Simulation summary

When vacancy-ordered double perovskite rubidium hexachlorozirconate is calculated with DFT-HSE06, the theoretical direct gap Eg,dir is 5.038 eV.
We ran DFT (LDA) on MgNaSb [F-43m] (remark: doubtful) and found that its static k value is 14.
Measurements on KTaO3 (Pm-3m) find a refractive index of 2.24 (cubic, single crystal, at 623 nm). We ran HSE06+BSE on KTaO3 [Pm-3m] and found that its refractive index n at 589 nm with electron-hole interaction is 2.378.
When Ag2P2Zr [P-3m1] is calculated with PET-OMat-S (machine-learned potential), the volume per atom is 19 Å^3/atom.
We ran DFT-HSE06 on AlGaSe5 [I-4] and found that its theoretical direct gap Eg,dir is 2.479 eV, its shear modulus (VRH average) is 21.89 GPa, its Young's modulus E in the Hill approximation is 48.37 GPa, its C11 is 51.19 GPa, its C12 is -14.22 GPa and its C13 is 10.80 GPa.
We ran HISS on aluminum orthovanadate [F-43m] and found that its theoretical E_gap is 5.8 eV.
We ran HSEsol on As2Ba [P2_1/m] (on the lattice of CaAs2) and found that its theoretical E_gap is 0.0 eV.
We ran SCAN on Br3CaIK2 [Cm] (+3% uniaxial strain along [010], other dimensions held) and found that its theoretical E_gap is 4.2 eV.
When PdTa3 [Cmmm] is calculated with PET-OMAD-S (machine-learned potential), the E_form is -0.1 eV atom⁻¹.
We ran DFT-HSE06 on GePbSi [C2/m] and found that its density of states within about 0.2 eV of the Fermi energy is 0.057 states/eV per atom.
When B2HfPbSe6 [R-3] is calculated with r2SCAN+rVV10, the directionally averaged hole effective mass (harmonic mean) is 0.514 mₑ.
When N4NbO4Ta3 [P1] is calculated with DFT-r2SCAN, the frequency of the highest optical mode at Γ in the computed cell is 837.0 cm^-1 and the alloy formation enthalpy from the P21/c parent compounds TaNO and NbNO is -0.018 meV/atom.